Simulation summary

In1 Mn1 Na1 S3 (P6_3mc) | r2SCAN | magnetisation with non-collinear order allowed 0.00 T | m_net per magnetic atom (spins free to rotate) 0.00 μB